First-principles data

Ni3SnPbS2 [R-3m], +1% biaxial strain in the (0001) plane
functional: DFT (r2SCAN)
DOS within ~0.2 eV of E_F: 0.505 states/eV per atom
energy difference ΔE with respect to the unstrained lattice: 1.117 meV/atom
average in-plane stress (σ_xx + σ_yy)/2 (tensile > 0): 1.063 GPa

CaTaNb2O6 [Amm2]
functional: SevenNet-l3i5 (machine-learned potential)
shear modulus (VRH average): 40.50 GPa
VRH Young's modulus: 110.5 GPa
VRH Poisson's ratio: 0.364
longitudinal wave velocity of the polycrystalline aggregate: 5.402 km/s
transverse acoustic velocity v_T in polycrystalline form: 2.498 km/s
elastic Debye temperature θ_D: 357.6 K